## acetylacetone (enol) adsorbed on Ru(0001), with a full layer of H in fcc hollows, molecular adsorption, coverage 0.99 nm⁻²
r2SCAN+rVV10 results
net atoms-in-molecules (Bader) charge on the adsorbate: -0.01 e
work function change upon adsorption: -0.42 eV

## NO over hydroxylated h-La₂O₃(0001) (hexagonal, 10.0 OH per nm²), molecular adsorption, coverage 0.83 nm⁻²
r2SCAN+rVV10 results
remark: one of several forms of this termination; the surface is metastable, as it has a lower form
net atoms-in-molecules (Bader) charge on the adsorbate: -0.11 e
ΔE_vac on adsorption: 0.14 eV
unsigned net spin moment of the adsorbate by Hirshfeld population analysis: 0.95 μ_B

## Ni(PF3)4 adsorbed on Al/Ni-terminated NiAl(110) precovered with 21.9 Ni per nm², 1.64 nm² cell
rev-vdW-DF2 results
remark: the program warned about an electronic state
net QTAIM charge on the adsorbate: -0.11 e
adsorption-induced work function change: -0.11 eV
highest harmonic vibrational frequency of the adsorbate: 891 1/cm

## 3-hexyne adsorbed on TiN(111), with a full layer of O in the places of the next N, and H on one O in three, molecular adsorption, coverage 0.62 nm⁻²
r2SCAN+rVV10 results
remark: an idealized termination
net atoms-in-molecules (Bader) charge on the adsorbate: 0.05 e
work function change upon adsorption: -0.05 eV

## BCl₃ on the Ge(100)-(2×1):H surface, one H on every dimer atom, molecular adsorption, coverage 0.78 nm⁻²
r2SCAN+rVV10 results
net atoms-in-molecules (Bader) charge on the adsorbate: -0.16 e
ΔE_vac on adsorption: 0.61 eV

## CF₃COOH adsorbed on a bare anatase TiO₂(101) slab, molecular adsorption, coverage 0.86 nm⁻²
r2SCAN+rVV10 results
net atoms-in-molecules (Bader) charge on the adsorbate: -0.02 e
ΔE_vac on adsorption: 0.08 eV

## SiH₃(NiPr₂) adsorbed on the bare a-InGaZnO₄ surface (a = amorphous), molecular adsorption, coverage 0.86 nm⁻²
r2SCAN+rVV10 results
remark: partly dissociated, with a bond stretched by over 18%; one small patch, and a learned potential made the glass; at best metastable, as a reacted form is lower in r2SCAN+rVV10; a bond of the surface opens
net atoms-in-molecules (Bader) charge on the adsorbate: 0.46 e
ΔE_vac on adsorption: -1.42 eV

## Cl adatom on the Mo(110) surface with an initial Si areal density of 14.3 nm⁻², surface cell area 1.12 nm²
rev-vdW-DF2 results
net QTAIM charge on the adsorbate: -0.73 e
adsorption-induced work function change: -0.02 eV
highest harmonic vibrational frequency of the adsorbate: 311 1/cm

## CH₂NC_ads on copper (111)
rev-vdW-DF2 results
net QTAIM charge on the adsorbate: -0.36 e
work-function difference between the surface with and without the adsorbate, one adsorbate per 0.9 nm²: -0.70 eV
highest harmonic vibrational frequency of the adsorbate: 3112 1/cm

## Zr(NEtMe)4 adsorbed on amorphous SiO2 with 4.1 Si-CH3 per nm², molecular adsorption, coverage 0.69 nm⁻²
r2SCAN+rVV10 results
remark: one small patch, and a learned potential made the glass
net atoms-in-molecules (Bader) charge on the adsorbate: 0.03 e
ΔE_vac on adsorption: 0.09 eV

## SiMe3Cl adsorbed on chlorinated monoclinic HfO2(-111), with 2.3 terminal Cl and 6.9 bridging Cl per nm², coverage 0.76 per nm², intact
r2SCAN+rVV10 results
net atoms-in-molecules (Bader) charge on the adsorbate: 0.01 e
ΔE_vac on adsorption: -0.41 eV

## atomic H on the Si-terminated C54-TiSi₂(111) surface precovered with 8.8 Si atoms/nm², surface cell area 1.36 nm²
rev-vdW-DF2 results
net QTAIM charge on the adsorbate: -0.59 e
adsorption-induced work function change: -0.10 eV
highest harmonic vibrational frequency of the adsorbate: 2063 1/cm

## HBr/β-Si₃N₄(0001) with 6.0 OH and 6.0 NH per nm², molecular adsorption, coverage 0.67 nm⁻²
r2SCAN+rVV10 results
remark: the surface is metastable, as it has a lower form
net atoms-in-molecules (Bader) charge on the adsorbate: -0.02 e
ΔE_vac on adsorption: 0.06 eV

## acetylacetone (enol) adsorbed on bare Cu2O(111), coverage 0.81 per nm², intact
r2SCAN+rVV10 results
net atoms-in-molecules (Bader) charge on the adsorbate: 0.03 e
ΔE_vac on adsorption: -1.23 eV

## PF_ads on rhodium (111)
rev-vdW-DF2 results
net QTAIM charge on the adsorbate: 0.17 e
work-function difference between the surface with and without the adsorbate, one adsorbate per 1.01 nm²: 0.10 eV
highest harmonic vibrational frequency of the adsorbate: 817 1/cm

## SiH2(NMe2)2 adsorbed on Ir(111), with a quarter layer of O in fcc hollows (2×2), molecular adsorption, coverage 0.98 nm⁻²
r2SCAN+rVV10 results
remark: at best metastable, as a reacted form is lower in r2SCAN+rVV10
net atoms-in-molecules (Bader) charge on the adsorbate: 0.40 e
work function change upon adsorption: -1.51 eV